Computed values

Q: What does PBEsol ΔSCF on r2SCAN+rVV10 geometries give for an O atom (in C6O5W; bonded to C, and to Ga of the surface; O-C 1.27 Å, O-surface Ga 2.03 Å) of reacted W(CO)6 (split into C6O5W (on Ga and N) and O (on Ga)) on clean (10-10)-oriented GaN surface (coverage 1.01 × 10¹⁴ cm⁻²) (remark: its lab check passed, but had no case like this; other products may be lower)?
A: The O 1s binding energy (referenced to the vacuum level of the adsorbate-free surface, calibrated to one measured line) is 536.80 eV.

Q: What does HSE06 give for the O-site F dopant in amorphous InGaZnO (In/Ga/Zn = 3/1/1) (O site, original bond lengths 2.00 Å (Ga) and 2.19, 2.32, 2.34 Å (In)) (remark: a learned potential made the glass; not checked against measurements; one site in one model)?
A: The Fermi level, counted upwards from the conduction band minimum, at which the ion takes two electrons and parts into a neutral O vacancy and a distant ion (charge +1) is 1.42 eV.

Task: estimate the r2SCAN+rVV10 result for the band of the antisymmetric C-H stretch of CH3 bonded to C (2 modes per cell) at the reacting site after the step O-SiMe3* + ZnEt2 → O-ZnEt* + SiMe3Et (earlier: SiMe3(NMe2) binds at O-H and loses NMe2 as HNMe2) on hydroxylated (101) face of α-cristobalite SiO2 with 4.9 OH nm⁻² present as single silanols (cell covering 1.6 square nanometres) (remark: such values missed their lab check in r2SCAN+rVV10; the product may have lower forms).
Answer: ω_harm (lowest mode of the band) 3060 cm⁻¹, harmonic wave number of the uppermost mode in the band 3092 cm⁻¹, ν̃_harm (E ⊥ surface) 3060 cm⁻¹ and IR frequency in the harmonic approximation, with the E-field along the surface 3087 cm⁻¹

Q: What does optB88-vdW//rev-vdW-DF2 give for H elimination from adsorbed Rh(hfac)(CO)2, Rh(hfac)(CO)2* → Rh(CF3C(O)CC(CF3)O)(CO)2* + H*, on Rh(111) at an B precoverage of 23.5 nm⁻² (1.57 nm² cell, hfac: hexafluoroacetylacetonate) (remark: the same calculation in rev-vdW-DF2 missed its lab check on clean surfaces' barriers; the surface itself rearranges; the layer has a lower arrangement that the search missed; the barrier may be too high, as the path starts above the reactants' lowest state; the layer rearranges into a higher form than its reference, and a lower one may exist; the search may have missed a lower arrangement of the layer; only an estimate, as no saddle converged)?
A: The reaction barrier measured from the adsorbed reactant is 2.02 eV.

Task: estimate the r2SCAN ΔSCF on r2SCAN+rVV10 geometries result for an N atom (bonded to 2 C and Hf; one of 2 alike) of intact adsorbed Hf(NMe2)4 on amorphous HfO2 with 6.7 F per nm² (coverage 0.84 per nm²) (remark: not checked against measurements; one small patch, and a learned potential made the glass; the surface is metastable, as it has a lower form).
Answer: shift of the nitrogen 1s binding energy from that of nitrogen bonded to 2 C and one Hf in tetrakis(dimethylamino)hafnium vapour 0.79 eV, initial-state component of the N 1s XPS chemical shift with respect to N bonded to 2 C and Hf in gaseous tetrakis(dimethylamido)hafnium 1.63 eV and final-state contribution to the N 1s binding energy shift relative to N bonded to 2 C and Hf in gas-phase Hf(NMe2)4 -0.84 eV

Task: estimate the LAK ΔSCF on r2SCAN geometries result for a Ga atom (with a share of the trapped electrons; neighbours O at 1.93, 1.95 and 2.14 Å; H at 1.80 Å; nearest metal Ga at 2.47 Å; 1.28 Å from the defect) at an O vacancy holding one H (charge -1; as H on metal; the missing O was bonded to 2 Ga and 1 Zn; nearest metals Ga at 1.3 Å, Ga at 1.7 Å, Zn at 2.1 Å, Ga at 3.0 Å and Ga at 3.5 Å) in a-In–Ga–Zn–O with cation ratio In:Ga:Zn = 1:4:1 (remark: not checked against measurements; a learned potential made the glass; metals trap two of the electrons, and in HSE06 such forms are almost never as stable as charge +1; without the cell's charged background, about 0.2 eV higher per unit of positive charge).
Answer: XPS chemical shift ΔE_b of the Ga 2p level relative to its mean in the defect-free film -0.51 eV

Q: What does G0W0@ωB97X-D3(BJ)//ωB97X-D3(BJ) give for gaseous MoCp(CO)2(NO) (name: dicarbonyl(cyclopentadienyl)(nitrosyl)molybdenum) (remark: not checked against measurements)?
A: The BE of occupied level 19 (levels counted from the highest, degeneracies grouped) is 27.5 eV, the BE of occupied level 20 (levels counted from the highest, degeneracies grouped) is 34.2 eV and the BE of occupied level 21 (levels counted from the highest, degeneracies grouped) is 35.1 eV.

Q: What does r2SCAN + T-matrix give for the point defect Mg_{i} in c-BP (charge state +2) (remark: not checked against measurements)?
A: The ν_res, lowest resonant scattering frequency of phonons, sharp or broad, from phase shifts is 11 THz.

Task: estimate the r2SCAN result for an O atom (bonded to 2 Ga and 1 Zn; 2.76 Å from the defect) at interstitial H (charge +1; as a hydroxyl; nearest metals Zn at 2.4 Å, Zn at 2.4 Å, Zn at 2.5 Å, Zn at 2.7 Å and In at 2.7 Å) in a-In–Ga–Zn–O with cation ratio In:Ga:Zn = 1:1:4 (remark: not checked against measurements; a learned potential made the glass; without the cell's charged background, about 0.2 eV higher per unit of positive charge; with the core hole its sign may differ).
Answer: O 1s binding energy shift in the initial-state approximation, relative to the O mean in the pristine film 0.37 eV and initial-state oxygen 1s core-electron binding energy minus that of the same atom without the defect 0.03 eV

Task: estimate the r2SCAN+rVV10 result for an antipolar Pbca HfO2 (001) slab in vacuum (6 cation layers) (Miller indices based on a 10.0 × 5.2 × 5.0 Å unit cell, unpassivated, 2 La_Hf + 1 V_O per 52 Å² cell, La in the surface cation layer) (remark: this method missed its lab check).
Answer: relative energy of La at this site vs. the film center (negative if more stable here) -1.258 eV per La

Q: What does RPBE//r2SCAN+rVV10 give for the reaction GaCl(g) + H* → GaHCl* (insertion in a surface bond) at a surface N atom on H-covered AlN(000-1) (H on three of every four top atoms, 1.00 nm² cell) (remark: not checked against measurements)?
A: The energy barrier relative to the adsorbed reactants is 1.71 eV, the energy of the transition state with respect to the infinitely separated reactants is 1.10 eV and the activation barrier for the reverse reaction is 1.07 eV.

Task: estimate the harmonic transition-state theory on optB88-vdW//rev-vdW-DF2 result for the reaction Cu(CH3CH(CH2)CH3)* + H* → Cu* + CH3CH(CH3)CH3* on Al/Cu-terminated η2-CuAl(001) (axes b < c < a) (remark: the same calculation in rev-vdW-DF2 missed its lab check on barriers; a lower minimum lies just before the saddle).
Answer: 200 °C forward rate constant per site at unit coverages, log10(k/s⁻¹) 0.2, 300 °C forward rate constant per site at unit coverages, log10(k/s⁻¹) 2.5 and 400 °C forward rate constant per site at unit coverages, log10(k/s⁻¹) 4.1

Q: What does r2SCAN+rVV10 give for the band of the skeletal bend at C bonded to Ni and O (mixed with the skeletal bend at Ni bonded to three C and three Ru; 2 modes per cell) at the reacting site after the step Ni(CO)4 → Ni(CO)3* + CO* on clean (0001) surface of ruthenium (cell covering 1.0 square nanometres) (remark: not checked against measurements; the product may have lower forms)?
A: The I_IR per cell (E ⊥ surface) is 0.0 km/mol.

Q: What does ωB97M-V/SMD//B3LYP-D4 give for the splitting of Si(OH)3-Si(GeH3)3 (a cluster standing in for SiGe) at its Si-Si bond by HF in water (extra explicit waters: 3, etchant: 1 M, mechanism: associative) (remark: this method missed its lab check)?
A: The ΔG‡(25 °C, largest rise from reactants or any earlier minimum) is 58.7 kJ mol⁻¹, the common logarithm of the transition-state theory (TST) rate per bond per second in 1 molar etchant at 25 °C is 2.5 and the dilute-limit log k at 25 °C (k = second-order Eyring rate constant per bond in M⁻¹ s⁻¹) is 2.5.

Q: What does RPBE + harmonic transition-state theory on rescaled rev-vdW-DF2 geometries and vibrations give for outward diffusion of F at the Si-terminated C49-TiSi2(021) surface (axes a < c < b, 1.2 F atoms/nm², from its most stable site 2.37 to 4.73 Å deep to that up to 2.37 Å deep) (remark: not checked against measurements; the real surface would probably be partly covered by its own adatoms; metastable, as a structure with a displaced host atom lies lower; a lower route may have been missed; almost no barrier, so only a formal rate)?
A: The log₁₀ k (T = 200 °C, k in s⁻¹) is 13.0, the log₁₀ k (T = 300 °C, k in s⁻¹) is 13.0 and the log₁₀ k (T = 400 °C, k in s⁻¹) is 13.0.

Q: What does HSE06 on r2SCAN geometries give for an O atom (bonded to 4 Zn; 2.91 Å from the defect) at interstitial H (charge -1; as H on metal; nearest metals Zn at 1.7 Å, In at 1.9 Å, In at 2.8 Å, Zn at 2.8 Å and Zn at 2.9 Å) in a-In-Zn-O (cation ratio In:Zn = 1:5) (remark: such values missed their lab check; a learned potential made the glass; usually not the lowest form at this charge)?
A: The C_Q(¹⁷O) is 2.48 MHz.

Task: estimate the HSE06 result for the point defect Al_{Si} in ZrSiO4 (space group I4_1/amd) (charge +1, spin 1, about C2 symmetry, nucleus: Al with 4 O at 1.68 to 1.79 Å, part of the defect, 1.79 Å from the atom with the most spin) (remark: a lower, rearranged state exists).
Answer: ²⁷Al nuclear quadrupole coupling constant (NQCC) -19.4 MHz, asymmetry parameter of the electric-field-gradient (EFG) tensor 0.29, net unpaired spin inside the atomic Voronoi polyhedron -0.005 electrons, PAW-sphere s spin population of the atom -0.005 electrons, p-projected spin magnetization within the atom's PAW sphere -0.011 electrons and d-projected spin magnetization within the atom's PAW sphere 0.003 electrons

Q: What does r2SCAN molecular dynamics give for the recoil ejection of O from the surface of bixbyite Y2O3(111) fluorinated with 3.1 bridging F per nm² (10.79 eV primary knock-on atom O, 0.55 Å deeper than the outermost atom, 3 O–Y bonds to the slab, directed along the normal toward vacuum, 1.94 nm² cell, 0 K, one simulation)?
A: The kinetic energy of the oxygen atom's motion normal to the surface at 48.38 fs into the trajectory is 1.89 eV, the kinetic energy of the oxygen atom's motion normal to the surface at 59.63 fs into the trajectory is 1.58 eV and the kinetic energy of the oxygen atom's motion normal to the surface at 71.72 fs into the trajectory is 1.38 eV.

Task: estimate the TASK result for an O vacancy with added N near the interface of amorphous HfO2 on amorphous SiO2 (2.0 Å into the amorphous HfO2 from interface 1) (remark: one site in one model; shallow levels aren't counted; the passivant doesn't stay bonded at the defect; the defect moves or rebonds away from this site; a nearby site is lower; a lower state of another sort isn't counted; includes a wider rearrangement of the stack; a more oxidized form may be more stable).
Answer: stable charge state q at E_F = E_V (amorphous HfO2) 5 e and stable charge q with the Fermi energy at the amorphous HfO2 conduction-band edge -1 e

Q: What does BEEF-vdW on rev-vdW-DF2 geometries give for an ordered monolayer of the thiol C12H23F3S (R-SH → RS* + ½ H2, R = 12,12,12-trifluorododecyl) on (111) face of bare iridium (3.93 × 10¹⁴ molecules/cm², 1 per cell) (remark: not checked against measurements; a thicker slab probably binds a little more strongly)?
A: The monolayer formation energy per molecule from the uncoated substrate and the vapor (negative values favorable) is -2.22 eV.

Task: estimate the HSE06 result for the N_O defect near the interface of SiO2 with the polar faces of Al0.25Ga0.75N (within amorphous SiO2, 5.6 Å from interface 1 (Al0.25Ga0.75N (0001), metal face, against SiO2), 2 Si neighbours at the site) (remark: one site in one model; this method missed its lab check).
Answer: Fermi contact coupling of 14N at the atom carrying the most spin, charge state +1 30.7 MHz

Task: estimate the r2SCAN+rVV10 result for the band of the symmetric Ge-H stretch of GeH3 bonded to Ge (one mode per cell) at the reacting site after the step Ge2H6(g) → Ge2H5* + H* (at the two atoms of one dimer (bare Si and bare Ge)) on H/Si(001)-(2×1) (fully covered apart from the reacting sites) (cell covering 2.4 square nanometres) (remark: the product may have lower forms).
Answer: harmonic frequency 2122 cm⁻¹, anharmonic wavenumber ν̃_anh (Morse approximation) 2044 cm⁻¹ and harmonic frequency with H replaced by D 1504 cm⁻¹

Q: What does PBEsol give for polar orthorhombic (Pca21) Hf0.5Zr0.5O2 with Sr on 6.25% of the cation sites and compensating vacancies on 3.12% of the O sites ((001) film at +2% biaxial strain, one quasi-random Hf15Zr15Sr2O62 cell, single domain, axis 1 the long one and 3 along the polarization as counted from fluorite) (remark: not checked against measurements)?
A: The elastic stiffness coefficient c11 (Voigt notation) is 239 GPa, the elastic stiffness coefficient c22 (Voigt notation) is 314 GPa, the elastic stiffness coefficient c33 (Voigt notation) is 312 GPa, the elastic stiffness coefficient c23 (Voigt notation) is 96 GPa, the elastic stiffness coefficient c13 (Voigt notation) is 76 GPa and the elastic stiffness coefficient c12 (Voigt notation) is 73 GPa.

Task: estimate the r2SCAN+rVV10 result for the reaction Ge-Se + HBr → Ge-Br + H-Se of one molecule with one Ge-Se bond in GeSe2 in non-crystalline form (precursor state, intact molecule beside a representative 2.36 Å bond in a 102° Ge–Se–Ge bridge, target Ge bound to 4 Se, departing Se to 2 Ge) (remark: a learned potential made the glass).
Answer: net charge on the attacked Ge by Bader partitioning 0.97 e, Bader charge on the leaving Se atom -0.45 e, Bader charge on the Br atom of the molecule -0.31 e and AIM charge on the hydrogen atom being transferred 0.20 e